{"formula": "LuOH", "sg": "R-3m", "xc": "DD-RSH-CAM+SOC", "computed band gap [eV]": 4.96}
{"formula": "AlInSe2 (100)", "sg": "I4/mcm, No. 140", "case": "slab thickness = 12.2 Å", "xc": "DFT-HSE06", "computed band gap [eV]": 0.00}
{"formula": "PbSe2Sn (001)", "sg": "P4/nmm, No. 129", "case": "slab thickness = 12.1 Å", "xc": "DFT-r2SCAN", "computed band gap [eV]": 0.70}
{"formula": "CrMo4V4 (110)", "sg": "I4/mmm, No. 139", "case": "slab thickness = 12.8 Å", "xc": "DFT-PBEsol", "computed band gap [eV]": 0.00}